Simulation summary

Crystal & Space group & Method & Net moment [μB/atom] \\
\hline
LiBF$_{4}$ & C222$_{1}$ & r2SCAN & 0.0 \\
CaWAs2 & P63/mmc & r2SCAN & 0.0 \\
chalcopyrite ZnGeN$_{2}$ & - & HSE06 & 0.0 \\
perovskite CsCaF$_{3}$ & - & r2SCAN+rVV10 & 0.0 \\